First-principles data

We ran DFT-r2SCAN on Fe on Ga's site next to Li on Ga's site in β-Ga2O3 [C2/m] (in its lowest form at each charge) (remark: the supercell may bias an open shell's anisotropy; not checked against measurements) and found that its lowest principal value of the elastic dipole tensor for q = -2, EF = E_VBM (positive = expansive) is 5.7 eV, its intermediate principal value of the elastic dipole tensor (positive = expansive) for charge state -2, Fermi level at the VBM is 6.0 eV and its P1 in the -2 charge state for EF = Ev (elastic dipole principal values ordered P1 ≥ P2 ≥ P3, positive for dilatation of the crystal) is 6.6 eV.

When a defect pair of an Y dopant on an Al site and a C dopant on an Al site in corundum (Al2O3) (ground-state structure at each charge state q) is calculated with DFT-r2SCAN (remark: the supercell may bias an open shell's anisotropy; not checked against measurements), the algebraically smallest eigenvalue of Pij, the elastic dipole tensor, in the 0 charge state (positive if the crystal expands) is 14.0 eV, the intermediate eigenvalue of the elastic dipole tensor in charge state 0 (positive for lattice expansion) is 21.3 eV and the maximum eigenvalue of the elastic dipole tensor Pij for q = 0 (positive = expansive) is 29.5 eV.

When a defect pair of a Mn dopant on a Ga site and a Mg dopant on a Ga site in GaN (ground-state structure at each charge state q) is calculated with DFT-r2SCAN (remark: not checked against measurements), the lowest principal value of the elastic dipole tensor for q = -1, EF = E_VBM (positive = expansive) is 1.7 eV, the intermediate principal value of the elastic dipole tensor (positive = expansive) for charge state -1, Fermi level at the VBM is 6.6 eV and the P1 in the -1 charge state for EF = Ev (elastic dipole principal values ordered P1 ≥ P2 ≥ P3, positive for dilatation of the crystal) is 6.9 eV.

When a defect pair of a Zr dopant on an Al site and a Zr dopant on an Al site in AlN (ground-state structure at each charge state q) is calculated with DFT-HSE06 (remark: not checked against measurements), the lowest principal value of the elastic dipole tensor for q = +1, EF = E_VBM (positive = expansive) is 20.8 eV, the intermediate principal value of the elastic dipole tensor (positive = expansive) for charge state +1, Fermi level at the VBM is 25.2 eV and the P1 in the +1 charge state for EF = Ev (elastic dipole principal values ordered P1 ≥ P2 ≥ P3, positive for dilatation of the crystal) is 25.8 eV.

We ran DD-r²SCAN on a defect pair of a N dopant on an O site and a Ga dopant on a Si site in α-quartz SiO2 (ground-state structure at each charge state q) (remark: the supercell may bias an open shell's anisotropy; not checked against measurements) and found that its lowest principal value of the elastic dipole tensor for q = -1, EF = E_VBM (positive = expansive) is 0.8 eV, its intermediate principal value of the elastic dipole tensor (positive = expansive) for charge state -1, Fermi level at the VBM is 1.6 eV and its P1 in the -1 charge state for EF = Ev (elastic dipole principal values ordered P1 ≥ P2 ≥ P3, positive for dilatation of the crystal) is 6.1 eV.

We ran DFT-r2SCAN on a defect pair of a Cl dopant on a C site and an Al dopant on a Si site in 4H-SiC (ground-state structure at each charge state q) (remark: not checked against measurements) and found that its lowest principal value of the elastic dipole tensor for q = +2, EF = E_VBM (positive = expansive) is 7.2 eV, its intermediate principal value of the elastic dipole tensor (positive = expansive) for charge state +2, Fermi level at the VBM is 23.6 eV and its P1 in the +2 charge state for EF = Ev (elastic dipole principal values ordered P1 ≥ P2 ≥ P3, positive for dilatation of the crystal) is 23.6 eV.

When a defect pair of a W dopant on a Hf site and a N dopant on an O site in ordered Hf0.5Zr0.5O2 [Pc, monoclinic] (ordered alloy, lowest-energy configuration for each charge state) is calculated with DFT-HSE06 (remark: the supercell may bias an open shell's anisotropy; not checked against measurements), the algebraically smallest eigenvalue of Pij, the elastic dipole tensor, in the 0 charge state (positive if the crystal expands) is -2.1 eV, the intermediate eigenvalue of the elastic dipole tensor in charge state 0 (positive for lattice expansion) is 1.2 eV and the maximum eigenvalue of the elastic dipole tensor Pij for q = 0 (positive = expansive) is 7.3 eV.

When Mg on Hf's site next to S on O's site in monoclinic HfO2 [P21/c] (in its lowest form at each charge) is calculated with DD-r²SCAN (remark: not checked against measurements), the lowest principal value of the elastic dipole tensor for q = -2, EF = E_VBM (positive = expansive) is 1.0 eV, the intermediate principal value of the elastic dipole tensor (positive = expansive) for charge state -2, Fermi level at the VBM is 15.0 eV and the P1 in the -2 charge state for EF = Ev (elastic dipole principal values ordered P1 ≥ P2 ≥ P3, positive for dilatation of the crystal) is 20.6 eV.

We ran DFT-r2SCAN on a defect pair of the vacancy and Sn on a lattice site in C [Fd-3m, cubic] (ground-state structure at each charge state q) and found that its lowest principal value of the elastic dipole tensor for q = -1, EF = E_VBM (positive = expansive) is 1.7 eV, its intermediate principal value of the elastic dipole tensor (positive = expansive) for charge state -1, Fermi level at the VBM is 42.1 eV and its P1 in the -1 charge state for EF = Ev (elastic dipole principal values ordered P1 ≥ P2 ≥ P3, positive for dilatation of the crystal) is 48.8 eV.